With harmonic transition-state theory on r²SCAN+rVV10//rev-vdW-DF2, we obtain for the reaction Ru(CH2CHCHCH2)(CO)3* → Ru(CH2CHCHCH2)(CO)2* + CO* on Ru(0001) precovered with 7.5 NH per nm² (1.59 nm² cell) (remark: the same calculation in rev-vdW-DF2 missed its lab check on clean surfaces' barriers; the layer has a lower arrangement that the search missed; may be too fast, as any rise to the separated fragments isn't counted) a common logarithm of the reaction probability per surface collision from the gas phase at 300 °C, layer blocking not included of 0.0.
With PBE0-D3(BJ) on a saddle from the learned potential OrbMol-v2, we obtain for the gas-phase protolysis Ti(N(CH3)2)3Cp + HCl → Ti(N(CH3)2)3Cl + CpH (remark: not checked against measurements; DFT didn't confirm this saddle) a saddle-point electronic energy on the singlet PES relative to the reactant asymptote of 81.2 kJ mol⁻¹.
Calculations on In on V's site in VN (P-6m2) with r²SCAN (remark: a structure wasn't relaxed in its final electronic state) yield an In Bader charge of 1.43 e, a μ(In) of 0.09 μ_B, a relaxation volume of 8.5 Å³, a shortest In-N interatomic distance of 2.19 angstrom and a shortest In-V interatomic distance of 2.67 angstrom.
With r²SCAN, we obtain for migration of the nitrogen interstitial in Os (P6_3/mmc, hexagonal) (highest saddle point along the three-dimensional migration path, N with 3 Os in its first coordination shell) (remark: rough, from a coarse k-mesh) a relaxation volume of 10.3 Å³.
Calculations on the gas-phase dissociation BMe2(OPh) → BMe(OPh) + CH3 with r²SCAN-D4//ωB97X-D3(BJ) (remark: not checked against measurements) yield a bond dissociation energy (BDE) at 0 K of 4.10 eV.
With rev-vdW-DF2, we obtain for SiH2I2 adsorbed on Ru/Si-terminated CsCl-type RuSi(110) precovered with 3.1 PF3 per nm² (0.97 nm² cell) (remark: it may split as it lands) a net QTAIM charge on the adsorbate of 0.16 e, a change in surface work function after adsorption of -0.22 eV and a largest harmonic frequency of the adsorbed species of 2156 cm⁻¹.
With PBEsol on r²SCAN geometries, we obtain for Hf migration by the interstitial mechanism in Ta5N6 (P63/mcm) (remark: not checked against measurements; a lower path may be missing; may be a little too low, as the path may rely on the cell's periodic images) a migration energy in the (001) plane of 5.49 eV, an upper bound on the migration barrier for three-dimensional diffusion of 6.85 eV, a formation energy of the highest transition state for Hf migration, referenced to bulk Hf of 5.12 eV and an E_m for the direct interstitial mechanism, solute never residing on a host site of 15.37 eV.
With r²SCAN, we obtain for an O atom (bonded to 3 Ga; 1.68 Å from the defect) at interstitial H (charge +1; as a hydroxyl; nearest metals Ga at 2.3 Å, Ga at 2.4 Å, Ga at 2.7 Å, Ga at 2.9 Å and Ga at 3.0 Å) in amorphous gallium zinc oxide with an atomic Ga:Zn ratio of 5:1 (remark: such values missed their lab check; a learned potential made the glass) a ¹⁷O quadrupole coupling C_Q (eQV_zz/h) of 3.80 MHz and an EFG asymmetry parameter η of 0.81.
Calculations on Ta at the Σ5 (210)[001] symmetric tilt grain boundary in bcc W (one solute atom per 0.90 nm²) with RPBE (remark: the same calculation in r2SCAN missed its lab check) yield an impurity segregation energy from substitutional solution in bulk tungsten, energetically most favourable site (negative if bound) of -0.30 eV.
Calculations on gaseous PHF2 (name: difluorophosphine) with binary-encounter-Bethe (BEB) theory on Hartree-Fock orbitals with an ωB97M-V threshold (remark: this method missed its lab check) yield a peak electron-impact TICS of 4.96 Å².
With r²SCAN, we obtain for an O atom (bonded to 1 In and 2 Ga; 2.87 Å from the defect) at an O vacancy with one H 3.6 Å away (charge -1; as H on metal; the missing O was bonded to 1 In and 2 Ga; the metals nearest to the vacant site are In at 1.5 Å, Ga at 1.7 Å, In at 2.5 Å, Ga at 3.0 Å and Ga at 3.3 Å) in amorphous indium gallium oxide with an atomic In:Ga ratio of 1:2 (remark: such values missed their lab check; a learned potential made the glass; metals trap two of the electrons, and in HSE06 such forms are almost never as stable as charge +1) a ¹⁷O quadrupole coupling C_Q (eQV_zz/h) of 5.16 MHz and an EFG asymmetry parameter η of 0.66.
With DD-PBE0 on HSE06 geometries, we obtain for a nitrogen dopant on an oxygen site paired with a calcium dopant on a hafnium site in monoclinic HfO2 (P2_1/c, monoclinic) (charge +2, spin 1/2, on the O site with 3 Hf at a mean 2.08 Å, about C1 symmetry, nucleus: N with 2 O at 1.35 to 1.36 Å, 2 Hf at 2.38 to 2.60 Å and 1 Ca at 2.49 Å, part of the defect and with the most spin) an a_iso(¹⁴N) of 38.3 MHz, a ¹⁴N anisotropic hyperfine constant b (A∥ = a + 2b) of 38.4 MHz, a quadrupolar coupling constant C_Q for nitrogen-14 of 4.97 MHz and a local spin population from Voronoi analysis of 0.620 electrons.
With r²SCAN+rVV10, we obtain for the reaction O-H* + SiH2(NEt2)2 → O-SiH2(NEt2)* + HNEt2 (first ligand exchange) on hydroxylated monoclinic ZrO2(-111) with 2.3 terminal OH, 2.3 bridging OH and 2.3 H2O per nm² (in-plane supercell area 1.33 nm²) (remark: this method missed its lab check on barriers; a higher saddle may lie on the way; the saddle covers only part of the step) an E_a from an intermediate of 0.27 eV, a transition-state energy relative to the separated reactants of -1.24 eV, a reverse barrier from the adsorbed products of 0.18 eV and an overall energy barrier including desorption (largest rise from any state to a later one) of 0.65 eV.
With ωB97M-V//ωB97X-D3(BJ), we obtain for the ligand redistribution NbH2Cl3(g) + SiH4(g) → NbH3Cl2(g) + SiH3Cl(g) (remark: not checked against measurements; a lower saddle may exist) an enthalpy of the singlet transition state relative to the separated reactants at 298 K of 73.4 kJ mol⁻¹.
With TASK, we obtain for N on O's site near the interface of amorphous Al2O3 on amorphous In3GaZn2O8 (0.1 Å into the amorphous In3GaZn2O8 from interface 1, at a site bonded to 1 Al + 1 Ga + 1 In) (remark: one site in one model; the glass itself may hold the carrier; includes a wider rearrangement of the stack; an unsure charge correction; its depth differs with its charge; the same calculation in HSE06 missed its lab check) an E(+3/-1) − E_V, with E_V of amorphous In3GaZn2O8 of 1.09 eV.
With PBEsol on HSE06 geometries, we obtain for a gallium dopant on a phosphorus site in InP (charge 0, spin 1, about C3v symmetry, nucleus: P with 4 In at 2.53 to 2.56 Å, 4.34 Å from the atom with the most spin, mean of 3 alike) (remark: the ground state is unsure) a local spin population from Voronoi analysis of 0.028 electrons.
With PBEsol on rescaled r²SCAN geometries, we obtain for one carbon atom introduced into the amorphous Ti47N33O20 structure (in one cell, at the highest saddle of the easiest endless path, with nearby atoms N 1.83, Ti 1.95, Ti 1.96, Ti 2.11, Ti 2.13 Å away, without zero-point energy) (remark: not checked against measurements; a site's energy may be too low, if the glass itself settled; a most stable site has a host atom moved to another place, and a lower one may have been missed; an unconverged hop may be higher; the chain of hops may not join up in DFT; for H in metallic glasses such barriers are mostly above the measured ones; a learned potential made the glass) an energy barrier to diffusion E_diff of 4.30 eV.
With DD-RSH-CAM, we obtain for a manganese dopant on a zirconium site in ordered Hf0.5Zr0.5O2 (P2_1, monoclinic) (atomically ordered alloy) (remark: less sure for a partly filled d or f shell; this method missed its lab check) a trap level E_t − E_v (-/2-) of 2.86 eV and a trap depth E_c − E_t (-/2-) of 3.86 eV.
With HISS, we obtain for a Si vacancy near the interface of SiO2 on 4H-SiC(1-100) (1.9 Å into the 4H-SiC from interface 1, at a site bonded to 4 C) (remark: one site in one model; the defect moves or rebonds away from this site; its rebonding leaves an atom further out short of a bond; the same calculation in HSE06 missed its lab check) an ε(+2/+1) − E_VBM, 4H-SiC of 1.29 eV.
With HSE, we obtain for an O vacancy with added H near the interface of amorphous Al2O3 on ZnO(11-20) (0.5 Å into the amorphous Al2O3 from interface 1) (remark: one site in one model; a lower structure may be missing; the passivant doesn't stay bonded at the defect; its depth differs with its charge; includes a wider rearrangement of the stack; not checked against measurements) a binding energy of H referenced to interstitial H (4.2 Å into the amorphous Al2O3), Fermi energy at the VBM of ZnO, positive = bound of -1.30 eV, a binding energy of H referenced to interstitial H (4.2 Å into the amorphous Al2O3), Fermi energy at mid-gap of ZnO, positive = bound of -1.30 eV and an E_bind(H) referenced to H interstitial 4.2 Å deep in a-Al2O3, E_F = E_C of ZnO, positive for binding of -1.30 eV.
With rev-vdW-DF2, we obtain for an ordered monolayer of the thiol C11H22S (R-SH → RS* + ½ H2, R = undec-10-enyl) on bare Co(0001) (4.76 molecules per nm², 1 per cell) a gauche defect count of the molecular tails of 0 per cell, an average number of molecule–surface bonds of 3 per molecule and an average adsorbate–substrate bond length d(S–Co) of 2.27 angstrom.
With HSE, we obtain for a titanium dopant on a gallium site paired with an aluminum dopant on a gallium site in beta-Ga2O3 (C2/m, monoclinic) (charge 0, spin 1/2, on the Ga site with 6 O at a mean 2.00 Å and the Ga site with 6 O at a mean 2.00 Å, about C1 symmetry, nucleus: Ga with 4 O at 1.83 to 1.87 Å, 3.29 Å from the atom with the most spin) (remark: rough, as it's sensitive to the k-mesh; the isotropic part lacks core polarization) a Fermi contact term for ⁶⁹Ga of 44.6 MHz and a ⁶⁹Ga anisotropic hyperfine parameter b (A∥ = a + 2b) of 1.45 MHz.
Calculations on an O atom (neighbours Ga at 1.82 Å (which has 4 O), Ga at 1.93 Å (4 O), In at 2.08 Å (5 O); 2.7 Å from the defect) at an O vacancy (charge +2; the missing O was bonded to 2 In and 1 Ga; nearest metals In at 2.0 Å, In at 2.4 Å, Ga at 2.6 Å, Ga at 3.0 Å and Ga at 3.4 Å) in a-InGaZnO (In:Ga:Zn = 3:2:1) with r²SCAN with half a core hole (remark: such values missed their lab check; a learned potential made the glass) yield an O K-edge absorption onset shift relative to the same atom without the defect of -0.11 eV and an E_centroid(with defect) − E_centroid(without defect) for the same atom's O K-edge absorption of -0.13 eV.
With ωB97M-V/C-PCM//B3LYP-D4, we obtain for the rupture of the W–N linkage of WO2(OH)-NHWO2OH, a molecular model of the oxidised tungsten nitride surface, by the F⁻ anion in aqueous medium (pathway with the entering group first bound to the metal, at 1 M etchant with 3 more explicit waters) (remark: this method missed its lab check; includes the metal's uptake of water; the metal may hold too few waters; forms with a further bridge, which can be much lower, were left out) a free energy of the pre-reaction complex with respect to the isolated reactants at 25 °C of -93.1 kJ mol⁻¹, a G(TS1) − G(separated reactants) for W–F bond formation with H transfer at 25 °C of -67.9 kJ mol⁻¹, a Gibbs free energy change from the separated reactants to the bond-intact intermediate bearing a new non-water ligand on the metal center at 25 °C of -141.0 kJ mol⁻¹, a free energy of the second transition state (W–N bond breaking) relative to the isolated reactants at 25 °C of -88.3 kJ mol⁻¹ and a G(product complex) − G(separated reactants) at 25 °C of -159.5 kJ mol⁻¹.
With ωB97X-D3(BJ), we obtain for gaseous Pt(MeCp)HMe2⁻ (doublet, rearranged, anion of: hydridodimethyl(methylcyclopentadienyl)platinum) a d_min(Pt–C) of 2.082 angstrom and a d_min(Pt–H) of 1.615 angstrom.
Calculations on the hydrogen interstitial paired with a molybdenum dopant on a tungsten site in 2H-WS2 (P6_3/mmc, hexagonal) (2H, expt. lattice constants, q = -1, Cs defect symmetry) with HSE yield a H-S bond distance at the defect site of 1.428 angstrom.
With r²SCAN+rVV10, we obtain for a free-standing (001) film of 6 cation layers cut from polar orthorhombic (Pca21) HfO2 (polar axis c, 1×2 cell, with 2 × (OH⁻ added on the positive face and H⁺ added on the negative face), doped with 2 Sc for Hf and 1 O vacancy per 52 Å² cell, dopants in the middle layers) (remark: not checked against measurements) a mean change on doping in the bond vectors of cation layer 1, counted from the polarization's positive face of 0.02 angstrom, a mean change on doping in the bond vectors of cation layer 2, counted from the polarization's positive face of 0.04 angstrom, a mean change on doping in the bond vectors of cation layer 3, counted from the polarization's positive face of 0.16 angstrom, a mean change on doping in the bond vectors of cation layer 4, counted from the polarization's positive face of 0.30 angstrom, a mean change on doping in the bond vectors of cation layer 5, counted from the polarization's positive face of 0.51 angstrom and a mean change on doping in the bond vectors of cation layer 6, counted from the polarization's positive face of 0.48 angstrom.
Calculations on the gas-phase protolysis NbI5 + (CH3)2NNH2 → Nb(CH3N(CH3)NH)I4 + HI with PW6B95-D3(BJ)//ωB97X-D3(BJ) (remark: the same calculation in ωB97M-V missed its lab check on transition metals' reaction enthalpies) yield a ΔH_rxn at 298 K of -35.1 kJ mol⁻¹.
Calculations on an antiparallel CdCl2/ZrSe2 heterobilayer (CdCl2 on top) sliding from AbC AcB to AbC BaC stacking (stacking notation starts at the bottom, capitals mark anions, common in-plane lattice imposed on the layers) with LDA (remark: not checked against measurements) yield an ideal interlayer shear strength for sliding from AbC AcB stacking of 338 MPa.
With r²SCAN, we obtain for zinc-doped AlSb (F-43m) with a dopant concentration of 5.4×10²⁰ atoms/cm³ (3.12% of the aluminum replaced) (neutral dopants in a periodic supercell, lattice constants fixed at the undoped r2SCAN+rVV10 values, without SOC) (remark: the same calculation in HSE06 missed its lab check) a hole optical mass of 0.419 m₀ and a bare plasma energy of 1.33 eV.
With HSE06 ΔSCF on r²SCAN+rVV10 geometries, we obtain for a Cl atom (in AlCl2; bonded to Al; accepting an H bond from O) of the adsorbed product of the step O-H* + AlCl3 → O-AlCl2* + HCl on hydroxylated bixbyite In2O3(111), with 3.4 bridging OH per nm² (coverage 0.56 per nm²) (remark: its lab check passed, but had no case like this; the product may have lower forms) a Cl 2p3/2 BE (vs. E_vac of the adsorbate-free surface, one-point calibration to experiment) of 203.63 eV.
With HSE, we obtain for C dangling bond with three C back-bonds near the SiO2-on-diamond(111) interface (0.9 Å into the diamond from interface 1) (remark: one site in one model; shallow levels aren't counted) a stable charge with the Fermi level at the VBM of diamond of 1 e and a stable charge with the Fermi level at the CBM of diamond of -1 e.